{"formula": "HCOOH(ads) on Mo(110) with an initial acetylacetonate coverage of 2.3 per nm²", "case": "1.75 nm² cell, acac: acetylacetonate", "xc": "rev-vdW-DF2", "remark": "the layer has a lower arrangement that the search missed", "net atoms-in-molecules (AIM) charge of the adsorbate [e]": -0.91, "adsorption-induced work function shift Δφ [eV]": -0.02, "maximum harmonic vibrational wavenumber of the adsorbate [cm⁻¹]": 3471}
{"formula": "COOH adsorbed on the Ir(100) surface", "xc": "rev-vdW-DF2", "net atoms-in-molecules (AIM) charge of the adsorbate [e]": -0.24, "work function change upon adsorption at one adsorbate per 1.19 nm² [eV]": -0.07, "maximum harmonic vibrational wavenumber of the adsorbate [cm⁻¹]": 3558}